Compound, Symmetry, Method, Remark, Magnetic moment [μ_B/atom]
MoSeS, R3m, r²SCAN+D4, -, 0.00
HgGeTe, "P3m1, trigonal", r²SCAN+rVV10, -, 0.00
Zn(OH)2 (zinc hydroxide), "P212121, orthorhombic", HSE06+D3, -, 0.00
ordered WTe0.5S1.5, "P3m1, trigonal", vdW-DF-cx, -, 0.00
GaY4N3, "P63/mmc, hexagonal", r2SCAN, -, 0.00
SrNi5As3, Cmcm, r2SCAN, -, 0.00
HfSi2O6, "C2/c, monoclinic", PBEsol, -, 0.00
Cu2ZnSnS4 (CZTS), "I-42m, tetragonal", r2SCAN, -, 0.00
HfCuKS3, "Cmcm, orthorhombic", r²SCAN+rVV10, -, 0.00
CoTmSi2, "Cmcm, orthorhombic", r2SCAN, 4f moments left out, 0.00
half-Heusler BiPdNd, -, r2SCAN, 4f moments left out, 0.00
Co7Ge, "Pmm2, orthorhombic", r2SCAN, -, 1.50
MnMo2B2, "P4/mbm, tetragonal", r2SCAN, -, 0.00
KNdZnTe3, Cmcm, r²SCAN+rVV10, 4f moments left out, 0.00
In2Se5, "C2/m, monoclinic", HSE06+D3, -, 0.00
BiSmTe3, "R3m, rhombohedral", r²SCAN+D4, 4f moments left out, 0.00
PtSbTe, "P3m1, trigonal", rev-vdW-DF2, -, 0.00
Rh5Sc2P2, "P4/mmm, tetragonal", r²SCAN+rVV10, -, 0.00
Rb2WO4 (rubidium tungstate), "C2/m, monoclinic", r²SCAN+rVV10, -, 0.00
ordered InSe0.5S0.5, "P3m1, trigonal", vdW-DF-cx, -, 0.00
NiZr3C, "Cmcm, orthorhombic", r2SCAN, -, 0.00
Ti4ScN6, "C2/m, monoclinic", r2SCAN, -, 0.00
TiCrO4, "P21/c, monoclinic", r²SCAN+U, -, 0.33
Sc5AsSe4, Immm, r2SCAN, -, 0.00